At the DFT-r2SCAN level, PtGaAl [R-3m] shows an average volume per atom of 17.2 Å3/atom.